[DD-RSH-CAM] O5Sr2Y2 (space group P4/mmm): computed VBM–CBM gap = 4.66 eV
[PBEsol] L21 AlCo2Nb: a = 5.892 Å, mass per unit volume = 7.721 g/cc, mean nearest-neighbour distance = 2.551 Å, min. Al–1NN distance = 2.551 Å, longest Al–X distance (X = first-shell neighbor) = 2.551 Å; vs measured: a = 5.946 Å (L2_1 (Heusler))
[HSE06+D3(BJ)] C10H24As2O4 (space group C2/m): computed min. direct gap = 4.885 eV
[MACE-MPA-0 (machine-learned potential)] Ag2Bi2Pb2S3Se3 (space group Pm): lowest ω_opt(Γ) (< 0 if imaginary) = 19.91 cm-1